Simulation summary

[PBEsol+D3] InAl2P2As (space group P3m1) (remark: doubtful: it includes the strain energy of another functional's geometry): enthalpy of formation = -0.40 eV/atom